## Sn2SSe in Pmm2, -1% biaxial strain in the (001) plane
PBE+rVV10L results
mean atomic volume: 25.8 Å^3/atom

## Zr-Pd-Zn compound Zr₂Pd₅Zn₅ in Cm, -0.8% (001) biaxial strain
DFT-PBE results
density of electronic states g(E) within roughly 0.4 eV on either side of the Fermi level: 0.516 states/eV per atom
strain energy: 1.226 meV atom⁻¹
average in-plane normal stress (+ tensile, − compressive): -1.595 GPa

## lithium gold lead nitride LiAuPbN₂ in P4̄m2
DFT-HSE06 results
calculated band gap E_g: 0.00 eV

## PbSiGe₂ in Pm, ordered, space group P1, 67% unlike pairs
DFT-PBE results
energy relative to the Cm ordering: 26.40 meV atom⁻¹